Computed values

Formula & Space group & Functional & m$_{e}$* (7° from [11$\bar{1}$]) [mₑ] & m$_{e}$* (21° from [1$\bar{1}$0]) [mₑ] & m$_{e}$* (8° from [101]) [mₑ] \\
\hline
C11H17N3O4S & P-1 & r2SCAN+rVV10 & 2.0 & 9.2 & 36 \\